Computed values

At the CCSD(T)//ωB97X-D3(BJ) level, the gas-phase reaction Al(CH3)3 + Si(OH)(NH2)3 → Al(OSi(NH2)3)(CH3)2 + CH4 (second reactant: a molecular model of a silanol on nitride; surface modeled: silicon nitride) (remark: not checked against measurements) shows a ΔH‡(298 K) relative to separated reactants on the singlet surface of -29.5 kJ mol⁻¹.